First-principles data

transition-state theory on CCSD(T)//PBE0-D3(BJ) gives the gas-phase reaction GaMe2(StBu) → GaMe2(SH) + Me2C=CH2 (remark: not checked against measurements) a decadic logarithm of k∞ in s⁻¹ at a temperature of 200 °C of -12.8, a decadic logarithm of k∞ in s⁻¹ at a temperature of 300 °C of -8.0 and a decadic logarithm of k∞ in s⁻¹ at a temperature of 400 °C of -4.6.

transition-state theory on ωB97M-V//PBE0-D3(BJ) gives the gas-phase reaction Zr(MeCp)2Me(OMe) → Zr(MeCp)2HMe + HCHO (remark: not checked against measurements; the saddle lies below the separated products) a decadic logarithm of k∞ in s⁻¹ at a temperature of 200 °C of -13.2, a decadic logarithm of k∞ in s⁻¹ at a temperature of 300 °C of -8.7 and a decadic logarithm of k∞ in s⁻¹ at a temperature of 400 °C of -5.6.